When ordered BaAu<sub>2</sub>Si<sub>0.5</sub>Ge<sub>0.5</sub>S<sub>2</sub>Se<sub>2</sub> (P2, monoclinic) is calculated with r2SCAN meta-GGA, the average distance from Ge to its 4 nearest neighbors is 2.314 Å and the average distance from Si to its 4 nearest neighbors is 2.227 Å.

We ran HSE06 hybrid DFT on ordered CdSi<sub>0.5</sub>Ge<sub>0.5</sub>P<sub>1.5</sub>As<sub>0.5</sub> (P1, triclinic) and found that its average distance from Ge to its 4 nearest neighbors is 2.360 Å.

When PbSi<sub>2</sub>Ge<sub>2</sub>O<sub>9</sub> (Ama2, orthorhombic) is calculated with r2SCAN meta-GGA, the average distance from Ge to its 4 nearest neighbors is 1.747 Å.

We ran HSE06 hybrid DFT on ordered Ag<sub>2</sub>HgSi<sub>0.5</sub>Ge<sub>0.5</sub>Se<sub>2</sub>Te<sub>2</sub> (C2, monoclinic) and found that its average distance from Ge to its 4 nearest neighbors is 2.489 Å and its average distance from Si to its 4 nearest neighbors is 2.410 Å.

We ran r2SCAN meta-GGA on Sn5SiGe4 (Cm) and found that its average distance from Ge to its 4 nearest neighbors is 2.583 Å and its average distance from Si to its 4 nearest neighbors is 2.551 Å.

We ran HSE06 hybrid DFT on ordered Ag<sub>2</sub>Si<sub>0.5</sub>Ge<sub>0.5</sub>S<sub>3</sub> (Cm, monoclinic) and found that its average distance from Ge to its 4 nearest neighbors is 2.241 Å and its average distance from Si to its 4 nearest neighbors is 2.145 Å.

We ran r2SCAN meta-GGA on ordered Si<sub>0.625</sub>Ge<sub>0.375</sub>O<sub>2</sub> (P1, triclinic) and found that its average distance from Ge to its 4 nearest neighbors is 1.735 Å.

When ordered Ba<sub>2</sub>Sn<sub>0.5</sub>Ge<sub>0.5</sub>O<sub>4</sub> (Pm, monoclinic) is calculated with HSE06 hybrid DFT, the average distance from Ge to its 4 nearest neighbors is 1.768 Å and the average distance from Sn to its 4 nearest neighbors is 1.954 Å.

We ran r2SCAN meta-GGA on ordered FeSi<sub>0.5</sub>Ge<sub>3.5</sub>As<sub>1.5</sub>P<sub>2.5</sub> (P1, triclinic) and found that its average distance from Ge to its 4 nearest neighbors is 2.394 Å.

When ordered Si<sub>4</sub>Sn<sub>1.5</sub>Ge<sub>1.5</sub>C (C2, monoclinic) is calculated with r2SCAN meta-GGA, the average distance from Ge to its 4 nearest neighbors is 2.403 Å and the average distance from Sn to its 4 nearest neighbors is 2.545 Å.

We ran r2SCAN meta-GGA on ordered Ge<sub>0.375</sub>Sn<sub>0.375</sub>Si<sub>0.25</sub> (Cm, monoclinic) and found that its average distance from Ge to its 4 nearest neighbors is 2.587 Å.

When ordered CdPtSi<sub>0.5</sub>Ge<sub>0.5</sub> (Pmc2<sub>1</sub>, orthorhombic) is calculated with r2SCAN meta-GGA, the average distance from Ge to its 4 nearest neighbors is 2.600 Å.

When ordered PtSn<sub>0.25</sub>Ge<sub>0.75</sub>Se (P1, triclinic) is calculated with HSE06 hybrid DFT, the average distance from Ge to its 4 nearest neighbors is 2.487 Å.

We ran r2SCAN meta-GGA on Ba<sub>2</sub>Sr<sub>2</sub>PbGeS<sub>8</sub> (Pm, monoclinic) and found that its average distance from Ge to its 4 nearest neighbors is 2.220 Å and its average distance from Pb to its 4 nearest neighbors is 2.455 Å.

When GeS2 (P21/c) is calculated with r2SCAN+D3(BJ), the average distance from Ge to its 4 nearest neighbors is 2.226 Å.

When ordered Rb<sub>4</sub>Si<sub>0.5</sub>Ge<sub>0.5</sub>O<sub>4</sub> (P1, triclinic) is calculated with r2SCAN meta-GGA, the average distance from Ge to its 4 nearest neighbors is 1.783 Å.